Simulation summary

## TaW (Cmm2), (010) surface, 9.2 Å film
DFT (LDA) results
remark: doubtful: it includes the strain energy of another functional's geometry
E_surf: 3.3 J/m^2

## gamma''-NbNi3 (I4/mmm, #139), (100) face, 5.5-Å-thick slab
DFT-PBE results
E_surf: 2.6 J/m^2

## orthorhombic PdPtZn2 (Cmcm, #63), (010) face, 8.1-Å-thick slab
DFT-PBEsol results
E_surf: 1.7 J/m^2

## B1 indium nitride, (001) face, 9.3-Å-thick slab
rev-vdW-DF2 results
remark: doubtful: it includes the strain energy of another functional's geometry
E_surf: 0.9 J/m^2

## Ag2PdSn (Pmmn), (001) surface, 10.3 Å film
PET-OMat-S (machine-learned potential) results
E_surf: 0.8 J/m^2

## KLaTiO4 (P4/nmm), (100) surface, 5.7 Å film
PET-MAD-S 1.6 (machine-learned potential) results
E_surf: 1.0 J/m^2

## monoclinic nickel trialuminide (C2/m, #12), (010) face, 4.2-Å-thick slab
EAM (force field) results
E_surf: 1.4 J/m^2

## orthorhombic C3HfNbTa (Imm2, #44), (010) face, 9.0-Å-thick slab
rev-vdW-DF2 results
remark: doubtful: it includes the strain energy of another functional's geometry
E_surf: 1.9 J/m^2

## tetragonal As2Co2Sr (I4/mmm, #139), (101) face, 3.7-Å-thick slab
MACE-MPA-0 (machine-learned potential) results
E_surf: 1.0 J/m^2

## cubic CoFe (Pm-3m, #221), (110) face, 6.0-Å-thick slab
DFT-PBEsol results
E_surf: 2.6 J/m^2

## FePd2Ni4 (C2/m), (100) surface, 4.2 Å film
EAM (force field) results
E_surf: 1.9 J/m^2

## NiCu2 (C2/m), (110) surface, 4.9 Å film
DFT-PBE results
E_surf: 1.8 J/m^2

## monoclinic AsNbP (C2/m, #12), (100) face, 4.0-Å-thick slab
DFT-PBE results
E_surf: 1.3 J/m^2

## monoclinic O5TaV (P2_1/m, #11), (010) face, 3.7-Å-thick slab
DFT-PBE results
E_surf: 0.5 J/m^2

## orthorhombic AlIn2P2Sb (Imm2, #44), (010) face, 8.6-Å-thick slab
DFT-PBE results
E_surf: 0.5 J/m^2

## rock salt lutetium monoselenide, (110) face, 8.0-Å-thick slab
PET-OMat-S (machine-learned potential) results
E_surf: 0.6 J/m^2

## hexagonal ordered Ta0.5Nb0.5N (P-6m2, #187), (11-20) face, 5.9-Å-thick slab
PET-OMat-S (machine-learned potential) results
E_surf: 2.6 J/m^2

## rhombohedral AlInO3 (R3m, #160), (11-20) face, 11.5-Å-thick slab
MACE-MPA-0 (machine-learned potential) results
E_surf: 1.1 J/m^2

## AuSn2 (Pbca), (100) surface, 10.6 Å film
DFT-PBE results
E_surf: 0.5 J/m^2

## monoclinic ordered Ta0.5Nb0.5P (Cm, #8), (010) face, 5.0-Å-thick slab
DFT-PBEsol results
E_surf: 3.0 J/m^2

## L10 CuNi (P4/mmm, #123), (110) face, 3.4-Å-thick slab
DFT (r2SCAN) results
E_surf: 2.2 J/m^2

## GaInAsSb (P3m1), (11-20) surface, 8.7 Å film
revPBE results
remark: doubtful: it includes the strain energy of another functional's geometry
E_surf: 0.3 J/m^2

## orthorhombic ordered Sc0.8Al0.2N (Immm, #71), (010) face, 6.6-Å-thick slab
PET-OMat-S+D3(BJ) (machine-learned potential) results
E_surf: 1.6 J/m^2

## monoclinic ordered Zr0.5Ti0.5O2 (C2/m, #12), (110) face, 7.4-Å-thick slab
PET-OMAD-S (machine-learned potential) results
E_surf: 0.7 J/m^2

## orthorhombic As2GaIn2N (Imm2, #44), (100) face, 7.7-Å-thick slab
PBE+D4 results
remark: doubtful: it includes the strain energy of another functional's geometry
E_surf: 0.5 J/m^2

## rhombohedral ordered Ga0.8Al0.2As (R3m, #160), (11-20) face, 8.1-Å-thick slab
DFT-PBE results
E_surf: 0.6 J/m^2

## rhombohedral BaBrPYb (R3m, #160), (11-20) face, 4.4-Å-thick slab
DFT-PBE results
E_surf: 0.5 J/m^2

## rhombohedral CdPbTe2 (R-3m, #166), (11-20) face, 4.5-Å-thick slab
PET-OMat-S (machine-learned potential) results
E_surf: 0.1 J/m^2

## orthorhombic Al3CoTaTi (Amm2, #38), (010) face, 7.5-Å-thick slab
DFT (LDA) results
remark: doubtful: it includes the strain energy of another functional's geometry
E_surf: 2.1 J/m^2

## trigonal ordered In0.5Ga0.5P0.5Sb0.5 (P3m1, #156), (11-20) face, 6.3-Å-thick slab
DFT-PBEsol results
E_surf: 0.4 J/m^2

## orthorhombic ordered Hf0.5Zr0.5As2 (Pmn2_1, #31), (100) face, 7.3-Å-thick slab
MACE-MPA-0 (machine-learned potential) results
E_surf: 1.2 J/m^2

## orthorhombic AlAs3BIn (Imm2, #44), (100) face, 3.8-Å-thick slab
PET-OMat-S (machine-learned potential) results
E_surf: 0.4 J/m^2